Calculated properties

Q: What does rev-vdW-DF2 give for SiH2I2 adsorbed on Si-terminated Mo3Si(110) precovered with 7.4 Br per nm² (1.35 nm² cell)?
A: The longest I-Si bond length in the adsorbate is 2.46 Å and the longest Si-H bond length in the adsorbate is 1.49 Å.

Task: estimate the rev-vdW-DF2 result for SiH2I2 adsorbed on Si-terminated tetragonal MoSi2(112) precovered with 3.6 (Cp) per nm² (1.65 nm² cell) (remark: the search may have missed a lower arrangement of the layer).
Answer: longest I-Si bond length in the adsorbate 2.46 Å and adsorbate Si–H bond length 1.49 Å